Simulation summary

r2SCAN predicts that BaHgBi (space group P3m1, No. 156) has an energy of formation of -0.72 eV/atom.

r2SCAN gives Ca3IrO6 (space group R-3) a net moment of 0.00 μB/atom.